Calculations on SrPbHfTiO₆ (Pmm2) with GGA-PBEsol yield a mean distance from Sr to its 8 nearest neighbours of 2.736 Å.